DFT results

r2SCAN predicts that NiCu5Au4 (P4/mmm) has a small-sphere absorption in water over the 400–700 nm range of 26 μm²/μm³ and a small-sphere absorption in water over the 700–1350 nm range of 3.0 μm²/μm³.
r2SCAN predicts that Ba2Pd2Zn (#71) has a small-sphere absorption in water over the 400–700 nm range of 23 μm²/μm³ and a small-sphere absorption in water over the 700–1350 nm range of 8.0 μm²/μm³.